Calculations on La$_2$Ag$_4$CaCd (P4/mmm) with MACE-MPA-0 (machine-learned potential) yield a bulk modulus B$_0$ of 48 GPa. With DFT-LDA, we obtain for CrMnPGe (Cm) (remark: doubtful: it includes the strain energy of another functional's geometry) an enthalpy of formation of -0.3 eV atom⁻¹.